Calculated properties

[RPBE on rescaled PBEsol geometries] Co in P63/mmc, brittle cleavage along a (0001) sheet of Fe solutes occupying Co lattice sites, 4.78 Fe atoms/nm² (1 per 4 primitive surface cells), charge-neutral supercell, cleaved between atomic layers 1.98 Å apart (remark: the same calculation in PBEsol missed its lab check): change in the relaxed work of separation per Fe atom (its segregation energy from the crystal to the new surface, negative if it embrittles) = -0.01 eV, relative change in the relaxed work of separation (from the pure crystal's) = -0.1 %